[DFT-r2SCAN] AlB2 (P6/mmm, hexagonal), [1-100] axis strained uniaxially by +1%: electronic density of states near the Fermi level (within about 0.2 eV) = 0.116 states/eV per atom, E_strain = 1.575 meV per atom, uniaxial stress (tension positive) = 5.764 GPa
[rVV10] W2NbS6 (Cm, monoclinic): electronic density of states near the Fermi level (within about 0.2 eV) = 0.345 states/eV per atom
[AM05] Fe3Co2Ni (C2/m), at 9 GPa: electronic density of states near the Fermi level (within about 0.2 eV) = 1.341 states/eV per atom, spin polarization ratio near the Fermi energy = 6.33 %, largest local spin magnetic moment μ_spin = 2.276 Bohr magnetons
[SCAN] cubic FeBaO3, [111] axis strained uniaxially by +2.4%: electronic density of states near the Fermi level (within about 0.2 eV) = 0.136 states/eV per atom, spin polarization ratio near the Fermi energy = 67.34 %, largest local spin magnetic moment μ_spin = 3.466 Bohr magnetons
[SCAN] WVSi2C4 (P3m1, trigonal), using the NbWSi2C4 cell parameters: electronic density of states near the Fermi level (within about 0.2 eV) = 0.312 states/eV per atom
[rVV10] IrV5 (Cmmm, orthorhombic): electronic density of states near the Fermi level (within about 0.2 eV) = 0.833 states/eV per atom
[DFT-PBEsol] MnIr2Ge (Fm-3m): electronic density of states near the Fermi level (within about 0.2 eV) = 0.584 states/eV per atom, average band velocity magnitude at E_F = 3.303 10⁵ m/s, spin polarization ratio near the Fermi energy = 13.64 %, largest local spin magnetic moment μ_spin = 3.508 Bohr magnetons
[DFT (LDA)] cubic perovskite CuLaO3: electronic density of states near the Fermi level (within about 0.2 eV) = 0.215 states/eV per atom